formula & space group & system & method & remark & surface energy per unit area [J/m²] \\
\hline
MoGeSi (110) & I4mm, No. 107 & 6.9 Å film & PET-OMAD-S (machine-learned potential) & - & 1.9 \\
InSn (10-10) & P63/mmc, No. 194 & 15.9 Å film & r2SCAN & - & 0.5 \\
Cu2InGaO4 (11-20) & P-3m1, No. 164 & 4.8 Å film & SevenNet-0 (machine-learned potential) & - & 0.7 \\
Lu2Si2O7 & C2/m & (110) surface, 10.6 Å film & PBEsol & - & 1.1 \\
In2GaN3 (100) & Cmc21, No. 36 & 5.2 Å film & PBE & - & 1.4 \\
Ir3Rh & C2/m & (010) surface, 8.1 Å film & LDA & doubtful: it includes the strain energy of another functional's geometry & 3.9 \\
SrSnS3 & Pnma & (010) surface, 5.8 Å film & r2SCAN & - & 0.5 \\
Hf2TaC3 (001) & I4/mmm, No. 139 & 20.6 Å film & PBE & - & 1.7 \\
WCrSi4 (100) & Cmmm, No. 65 & 4.4 Å film & SevenNet-0 (machine-learned potential) & - & 1.3 \\
Rh2O3(II)-type In2O3 (010) & - & 5.5 Å film & r2SCAN+D3(BJ)-ATM & - & 1.6 \\
B31 MnP (001) & - & 8.8 Å film & PBE & - & 2.0 \\
ScNbSi2 (100) & Pmn21, No. 31 & 3.7 Å film & PBE & doubtful: it includes the strain energy of another functional's geometry & 1.8 \\
OsPtO4 (010) & Cmmm, No. 65 & 9.7 Å film & MACE-MPA-0 (machine-learned potential) & - & 0.8 \\
ZrNF (110) & F-43m, No. 216 & 7.3 Å film & PBEsol & - & 0.9 \\
Ag2Cd (010) & Immm, No. 71 & 8.3 Å film & PET-OMat-S (machine-learned potential) & - & 0.8 \\
Ti2C (001) & Fd-3m, No. 227 & 6.5 Å film & PBE & - & 1.9 \\